Computed values

Compound; Symmetry; Case; Theory; Remark; Surface energy [J/m2]
(010) HgK2Te2 surface; C2/m; 7.0 Å thick film; DFT-r2SCAN; -; 0.13
Ca2YGa6; P6/mmm; (10-10) surface, 19.0 Å film; DFT-PBEsol; -; 1.05
Ni8SnAs2; P-1; (100) surface, 4.1 Å film; MS-PBEl; doubtful: it includes the strain energy of another functional's geometry; 1.47
(11-20) Sr3NBi surface; P6_3/mmc; 10.9 Å thick film; PBEsol+D3(BJ); doubtful: it includes the strain energy of another functional's geometry; 1.06
La6RhCo2; P-31m; (11-20) surface, 13.9 Å film; DFT-r2SCAN; -; 0.85
RuRhNi2; I-4m2; (100) surface, 5.4 Å film; HSE12s; doubtful: it includes the strain energy of another functional's geometry; 2.77
La6Te3SeS2; C2/m; (010) surface, 19.3 Å film; DFT-PBEsol; -; 1.00
(010) GaInPAs surface; Pmm2; 10.2 Å thick film; DFT-HSE06; -; 0.64
(100) AlGa3Sc2N6 surface; C2/m; 13.6 Å thick film; rev-vdW-DF2; doubtful: it includes the strain energy of another functional's geometry; 2.28
(110) RuWGe2 surface; Fm-3m; 6.5 Å thick film; DFT-HSE06; doubtful: it includes the strain energy of another functional's geometry; 1.21
Y2CN2O2; P-3m1; (11-20) surface, 9.2 Å film; optB86b-vdW; doubtful: it includes the strain energy of another functional's geometry; 1.21
(100) Ru4TiGe3 surface; I4/mmm; 8.5 Å thick film; MACE-MPA-0 (machine-learned potential); -; 1.57
(100) SnAg2BeTe4 surface; I-42m; 6.1 Å thick film; DFT-HSE06; doubtful: it includes the strain energy of another functional's geometry; 0.40
(10-10) HgCd2O3 surface; R-3m; 5.9 Å thick film; r²SCAN+D4; -; 0.92
(11-20) AlWN2 surface; P3m1; 4.5 Å thick film; DFT-r2SCAN; -; 1.87
(100) Pt3Ir surface; P4/nmm; 5.5 Å thick film; DFT-PBEsol; -; 2.12
(101) Ga2ZrSc2 surface; P4/mbm; 12.3 Å thick film; DFT-r2SCAN; doubtful: the cells may differ in a second way, such as a distortion that only some of them made, so their differences needn't come from the stated change; 1.51
(110) CuFeHf2 surface; P4/mmm; 4.4 Å thick film; DFT-HSE06; doubtful: it includes the strain energy of another functional's geometry; 1.77
(100) LiRbBr2 surface; Immm; 10.7 Å thick film; PET-OMAD-S (machine-learned potential); -; 0.24
Hf3Se4; C2/m; (010) surface, 8.9 Å film; HISS; doubtful: it includes the strain energy of another functional's geometry; 0.84
CuPtSb; F-43m; (110) surface, 8.6 Å film; r²SCAN+SOC; doubtful: it includes the strain energy of another functional's geometry; 0.93
(001) PtFe2 surface; I4_1/amd; 22.6 Å thick film; MEAM (force field); -; 2.81
(111) RhMn3 surface; Pm-3m; 10.3 Å thick film; DFT-PBEsol; doubtful; 2.54
(001) Cu3Au2Pt2 surface; P-1; 12.3 Å thick film; MACE-MPA-0 (machine-learned potential); -; 1.37